Simulation summary

With optB88-vdW//r2SCAN+rVV10, we obtain for the reaction [C8H17O3P]H* + Ru(EtCp)2 → [C8H17O3P]Ru(EtCp)* + EtCpH (Ru(EtCp)2 = bis(ethylcyclopentadienyl)ruthenium) at a full inhibitor layer of octylphosphonic acid (bound by OctPO3H2 → PC8H18O3* + ½ H2; 5.0 per nm²), less one molecule per cell, on pristine TiN(100) (surface cell area 1.78 nm²) (remark: not checked against measurements; a lower path may exist; from a constrained structure, not a true saddle) a transition-state energy referenced to the reactants at infinite separation of 6.82 eV.

Calculations on the reaction MoCl5 → MoCl4* + Cl* at a full inhibitor layer of butylphosphonic acid (bound by BuPO3H2 → PC4H10O3* + ½ H2; 5.4 per nm²) on clean Co(0001) surface (surface cell area 1.47 nm²) with r2SCAN+rVV10 (remark: not checked against measurements; a surface atom is drawn up, over an unknown barrier; from a constrained structure, not a true saddle; the true top may be higher) yield a transition-state energy referenced to the reactants at infinite separation of 2.09 eV.

Calculations on the reaction Hf(NMe2)4 → Hf(NMe2)3* + NMe2* (Hf(NMe2)4 = tetrakis(dimethylamido)hafnium) at a full inhibitor layer of butanethiol (bound by BuSH → C4H9S* + H*; 3.6 per nm²), less one molecule per cell, on unpassivated (111)-oriented CoSi₂ with a terminal Si-Co-Si trilayer (surface cell area 1.10 nm²) with r2SCAN+rVV10 (remark: not checked against measurements; an unconfirmed saddle) yield a transition-state energy referenced to the reactants at infinite separation of 0.24 eV, a transition-state energy relative to the adsorbed state of 1.32 eV and a shift of the transition-state energy by the inhibitor, inhibited less uninhibited surface, each at its best site of 3.56 eV.

Calculations on the reaction O-[C3H9Si]* + Cu(dmap)2 → O-Cu(dmap)* + [C3H9Si]dmap (Cu(dmap)2 = bis(1-dimethylamino-2-propoxo)copper) at a full inhibitor layer of (dimethylamino)trimethylsilane (bound by SiMe3(NMe2) + H* → SiC3H9* + C2H7N; 2.8 per nm²) on a-SiO₂ (4.1 OH/nm²) (surface cell area 1.45 nm²) with optB88-vdW//r2SCAN+rVV10 (remark: not checked against measurements; an unconfirmed saddle; one patch of a glass that a learned potential made; the slab has a lower form) yield a transition-state energy referenced to the reactants at infinite separation of 1.42 eV.

With ωB97M-V//r2SCAN+rVV10, we obtain for the reaction Si(nPr)Cl3 → Si(nPr)Cl2* + Cl* (Si(nPr)Cl3 = trichloro(propyl)silane) on amorphous HfO2 with 6.7 OH per nm² (1.19 nm² cell) (remark: r2SCAN+rVV10 missed its lab check on barriers; a lower path may exist; one patch of a glass that a learned potential made; other bonds change too) a transition-state energy referenced to the reactants at infinite separation of -0.47 eV.

Calculations on the reaction HfCl4 → HfCl3* + Cl* at a full inhibitor layer of 1,3-diisopropylimidazol-2-ylidene (bound by IiPr → IiPr*; 1.3 per nm²) on clean Cu(111) surface (surface cell area 1.48 nm²) with optB88-vdW//r2SCAN+rVV10 (remark: not checked against measurements; the top may be a constrained point on the way into the layer) yield a transition-state energy referenced to the reactants at infinite separation of -0.39 eV and a shift of the transition-state energy by the inhibitor, inhibited less uninhibited surface, each at its best site of 0.32 eV.

With r2SCAN+rVV10, we obtain for the reaction [C4H9S]* + HfCpCl3 → Cl* + [C4H9S]Hf(C5H5)Cl2 (HfCpCl3 = trichloro(cyclopentadienyl)hafnium) at a full inhibitor layer of butanethiol (bound by BuSH → C4H9S* + ½ H2; 6.1 per nm²), less one molecule per cell, on clean W(110) surface (surface cell area 1.48 nm²) (remark: not checked against measurements; from a constrained structure, not a true saddle; the reference layer relaxed to a lower form) a transition-state energy referenced to the reactants at infinite separation of 1.10 eV and a transition-state energy relative to the adsorbed state of 1.65 eV.

Calculations on the reaction Ru(acac)2(CO)2 → Ru(acac)(CO)2* + acac* (Ru(acac)2(CO)2 = bis(acetylacetonato)dicarbonylruthenium) at a full inhibitor layer of butanethiol (bound by BuSH → C4H9S* + ½ H2; 5.7 per nm²) on clean Ru(0001) surface (surface cell area 1.57 nm²) with optB88-vdW//r2SCAN+rVV10 (remark: not checked against measurements; a structure isn't fully relaxed; a surface atom is drawn up, over an unknown barrier; from a constrained structure, not a true saddle) yield a transition-state energy referenced to the reactants at infinite separation of 6.91 eV, a transition-state energy relative to the adsorbed state of 7.72 eV and a shift of the transition-state energy by the inhibitor, inhibited less uninhibited surface, each at its best site of 9.52 eV.

Calculations on the reaction Si-H* + MoF6 → Si-F* + MoHF5 on β-Si3N4(0001) with 6.0 Si-H and 6.0 NH per nm² (1.50 nm² cell) with HSE06-D3(BJ)//r2SCAN+rVV10 (remark: r2SCAN+rVV10 missed its lab check on barriers) yield a transition-state energy referenced to the reactants at infinite separation of 0.39 eV.

With r2SCAN+rVV10, we obtain for the reaction O-H* + Hf(NMe2)4 → O-Hf(NMe2)3* + HNMe2 (Hf(NMe2)4 = tetrakis(dimethylamido)hafnium) at a full inhibitor layer of 3-hexyne (bound by hexyne + H* → C6H11*; 2.8 per nm²) on wz-CoO(0001) with 5.7 bridging OH nm⁻², as a model of the native oxide on cobalt (surface cell area 1.40 nm²) (remark: not checked against measurements; from a constrained structure, not a true saddle) a transition-state energy referenced to the reactants at infinite separation of 3.45 eV and a transition-state energy relative to the adsorbed state of 4.06 eV.

Calculations on the reaction O-H* + Ru(tmm)(CO)3 → O-Ru(CO)3(tmm·H)* (Ru(tmm)(CO)3 = tricarbonyl(trimethylenemethane)ruthenium) at a full inhibitor layer of pyridine (bound by pyridine → C5H4N* + H*; 2.0 per nm²) on amorphous MoO₃ with 4.1 × 10¹⁴ OH/cm² (model of Mo native oxide) (surface cell area 1.46 nm²) with optB88-vdW//r2SCAN+rVV10 (remark: not checked against measurements; a structure isn't fully relaxed; from a constrained structure, not a true saddle; one patch of a glass that a learned potential made) yield a transition-state energy referenced to the reactants at infinite separation of -0.10 eV, a transition-state energy relative to the adsorbed state of 0.94 eV and a shift of the transition-state energy by the inhibitor, inhibited less uninhibited surface, each at its best site of -0.10 eV.

With r2SCAN+rVV10, we obtain for the reaction O-H* + MoO2(acac)2 → O-MoO2(acac)* + Hacac (MoO2(acac)2 = bis(acetylacetonato)dioxomolybdenum) at a full inhibitor layer of acetylacetone (enol) (bound by Hacac + OH* → C5H7O2* + H2O; 3.6 per nm²), less one molecule per cell, on a-Al₂O₃ (7.2 OH/nm²) (surface cell area 1.11 nm²) (remark: not checked against measurements; one patch of a glass that a learned potential made; the inhibitors move aside, over an unknown barrier; the slab has a lower form; the top may be a constrained point on the way into the layer) a transition-state energy referenced to the reactants at infinite separation of 0.04 eV.

Calculations on the reaction [C5H7O2]* + Ru(tmm)(CO)3 → [C5H7O2]Ru(tmm)(CO)2* + CO (Ru(tmm)(CO)3 = tricarbonyl(trimethylenemethane)ruthenium) at a full inhibitor layer of acetylacetone (enol) (bound by Hacac + OH* → C5H7O2* + H2O; 2.5 per nm²), less one molecule per cell, on disordered RuO2 layer on Ru(0001), with 3.8 OH per nm² (a model of ruthenium's native oxide) (1.57 nm² cell) with rev-vdW-DF2//r2SCAN+rVV10 (remark: not checked against measurements; a structure isn't fully relaxed; from a constrained structure, not a true saddle; its electronic state is in doubt; one patch of a glass that a learned potential made; the true top may be higher) yield a transition-state energy referenced to the reactants at infinite separation of 1.96 eV.